Computed values

formula	space group	method	remark	result
triclinic C20H16N14Ni	P-1, #2	r2SCAN+rVV10	-	calculated lowest direct bandgap 2.12 eV
SrGe6N8	Imm2	HSE06 hybrid DFT	-	calculated lowest direct bandgap 4.54 eV; calculated Eg^SOC 4.18 eV
monoclinic Cs3Ba2UTe6	C2/m, #12	HSE06 hybrid DFT	-	calculated lowest direct bandgap 1.48 eV
trigonal SrCrAsO6	P312, #149	HSE06 hybrid DFT	-	calculated lowest direct bandgap 2.18 eV
monoclinic Ba2SrTeO6	C2/m, #12	HSE06 hybrid DFT	-	calculated lowest direct bandgap 5.35 eV; calculated Eg^SOC 5.28 eV; calculated lowest direct bandgap including spin-orbit interaction 5.36 eV
monoclinic C19H16ClRh	C2, #5	HSE06 hybrid DFT	-	calculated lowest direct bandgap 3.08 eV; calculated Eg^SOC 3.04 eV
trigonal AcRhTeO6	P312, #149	HSE06 hybrid DFT	-	calculated lowest direct bandgap 4.08 eV; calculated Eg^SOC 3.73 eV; calculated lowest direct bandgap including spin-orbit interaction 3.97 eV
cubic NaTl2RhF6	Fm-3m, #225	HSE06 hybrid DFT	-	calculated lowest direct bandgap 3.99 eV; calculated Eg^SOC 3.90 eV; calculated lowest direct bandgap including spin-orbit interaction 3.90 eV
KTl2TmF6	P21/c	HSE06 hybrid DFT	4f levels left out	calculated lowest direct bandgap 5.78 eV; calculated Eg^SOC 5.56 eV; calculated lowest direct bandgap including spin-orbit interaction 5.59 eV
triclinic C15H10Cl4N2O5	P-1, #2	r2SCAN+rVV10	-	calculated lowest direct bandgap 3.65 eV
orthorhombic KAgSiAs2	Cmme, #67	HSE06 hybrid DFT	-	calculated lowest direct bandgap 1.18 eV; calculated Eg^SOC 0.93 eV
K2(H6TeO6)(NO3)2·2H2O	P21/c	HSE06 hybrid DFT	-	calculated lowest direct bandgap 5.32 eV; calculated Eg^SOC 5.31 eV; calculated lowest direct bandgap including spin-orbit interaction 5.32 eV